{"formula": "ordered GeS₀.₄Se₀.₄Te₀.₂", "sg": "R3m", "xc": "hybrid DFT (HSE06)", "theoretical VBM–CBM gap [eV]": 0.51}